DFT results

According to DFT-PBEsol, IrN2 (P21/c) (+1% uniaxial strain along [010]) has a mean electron mass of 1.42 m_e.

According to DFT-r2SCAN, As2Be (C2/c) (P = 16 GPa) (remark: doubtful) has a mean electron mass of 0.36 m_e.

According to DFT-r2SCAN, GaB4As3PSb (P1) (remark: doubtful) has a mean electron mass of 0.30 m_e.

At the DFT-HSE06 level, Cu2InNaSe4Ti (P-42m) (cell parameters taken from Cu2AgInTiSe4) shows a mean electron mass of 0.88 m_e.